First-principles data

Calculations on Al2Ti6C (Fm-3m) with PBEsol yield a net magnetic moment μ of 0.21 Bohr magnetons per atom. With LDA, we obtain for Al3CuTi2 (R-3m) (biaxial ε_∥ = +2.25%, (11-20) plane) a net magnetic moment μ of 0.00 Bohr magnetons per atom. With AK13, we obtain for CuKCs2F6 double perovskite (biaxial ε_∥ = -0.8%, (111) plane) a net magnetic moment μ of 0.20 Bohr magnetons per atom. With MS2, we obtain for Ni2CoGa (F-43m) a net magnetic moment μ of 0.60 Bohr magnetons per atom. With LDA+SOC, we obtain for Pd5IrAs (P4/mmm) a net magnetic moment μ of 0.00 Bohr magnetons per atom. Calculations on L12 MnPt3 (Pm-3m) (+2% biaxial strain in the (111) plane, other dimensions held) with LDA (VWN) yield a net magnetic moment μ of 1.06 Bohr magnetons per atom. Experimentally, unstrained MnPt3 (Cu3Au type, Pm-3m) has a saturation moment per atom of 1.01 μB (0 K, ordered state). With PBEsol+SOC, we obtain for CuNiRu (P4mm) a net magnetic moment μ of 0.07 Bohr magnetons per atom. With PBEsol, we obtain for Ni3AgN (Pm-3m) (-1.5% biaxial strain in the (001) plane) a net magnetic moment μ of 0.00 Bohr magnetons per atom. With r2SCAN, we obtain for Ir5Co (P4/mmm) a net magnetic moment μ of 0.34 Bohr magnetons per atom. With vdW-DF-cx, we obtain for NiCo3AgNb (R3m) (biaxial ε_∥ = +0.75%, (0001) plane) a net magnetic moment μ of 0.45 Bohr magnetons per atom. Calculations on MnCaCl6 (C2) with DD-r2SCANH yield a net magnetic moment μ of 0.38 Bohr magnetons per atom. Calculations on Al3VZr2 (R-3m) (uniaxial ε_[0001] = +2.4%, ε_⊥ = 0) with LDA yield a net magnetic moment μ of 0.00 Bohr magnetons per atom. With LDA (VWN), we obtain for GdFe2Si2 (I4/mmm) a net magnetic moment μ of 1.41 Bohr magnetons per atom. Calculations on Al2GaFe3 (P4/mmm) with HSE06 (remark: doubtful: it relaxed to a cell whose proportions differ from the given one's by over 8%) yield a net magnetic moment μ of 1.35 Bohr magnetons per atom. Calculations on Ni4CoMn (Pmm2) with BEEF-vdW yield a net magnetic moment μ of 1.26 Bohr magnetons per atom. With LDA, we obtain for MnFe2Al (Fm-3m) (on the lattice of MnFe2Ga) a net magnetic moment μ of 0.50 Bohr magnetons per atom. In experiments on unstrained MnFe2Al (L2_1, Fm-3m), the saturation moment per atom is 0.395 μB. With HSE06, we obtain for NbTiO4 (I-4m2) (uniaxial ε_[001] = +2%, ε_⊥ = 0) a net magnetic moment μ of 0.16 Bohr magnetons per atom. Calculations on CuCrO2 (Cmcm) with LDA yield a net magnetic moment μ of 0.00 Bohr magnetons per atom. Calculations on Zn3V (P6_3/mmc) with vdW-DF-cx yield a net magnetic moment μ of 0.20 Bohr magnetons per atom. Calculations on Fe4CoNiB4 (C2/m) with MGGAC yield a net magnetic moment μ of 1.24 Bohr magnetons per atom. With r2SCAN+rVV10, we obtain for NiFeP (P-62m) a net magnetic moment μ of 0.72 Bohr magnetons per atom. With HSE06, we obtain for MnSn2Te4 (C2/m) (remark: doubtful: it relaxed to a cell whose proportions differ from the given one's by over 8%) a net magnetic moment μ of 0.71 Bohr magnetons per atom. Calculations on ScMnPb (P63/mmc) with PBEsol+SOC yield a net magnetic moment μ of 0.87 Bohr magnetons per atom. With TASK, we obtain for VSTe (P3m1) (at the lattice parameters of SnSTe) a net magnetic moment μ of 0.44 Bohr magnetons per atom. With r2SCAN+D3(BJ), we obtain for BiOsBa2O6 (R-3) (uniaxial ε_[1-100] = +1.5%, ε_⊥ = 0) (remark: not the ground state) a net magnetic moment μ of 0.30 Bohr magnetons per atom. With HSE06, we obtain for NaTlFe2O4 (C2) a net magnetic moment μ of 0.00 Bohr magnetons per atom. Calculations on TaCrBa2O6 (Fm-3m) with r2SCAN (remark: not the ground state) yield a net magnetic moment μ of 0.30 Bohr magnetons per atom. Calculations on Ni2CoFe (P4/mmm) (biaxial ε_∥ = -2%, (001) plane) with LDA yield a net magnetic moment μ of 1.27 Bohr magnetons per atom. Calculations on D019 GaFe3 with PBEsol yield a net magnetic moment μ of 1.58 Bohr magnetons per atom. Calculations on Co2YSiP (I4mm) with HSE06 yield a net magnetic moment μ of 0.32 Bohr magnetons per atom. With mBEEF, we obtain for Ga2Co3Mn (P2/m) a net magnetic moment μ of 0.96 Bohr magnetons per atom. With LAK, we obtain for NiCoZrSi2 (I-4m2) (+1% axial strain in the [001] direction) a net magnetic moment μ of 0.29 Bohr magnetons per atom.